Calculated properties

At the r2SCAN+rVV10 level, GaHgCsTe3 [C2/c, monoclinic] shows an E_form of -0.64 eV/atom.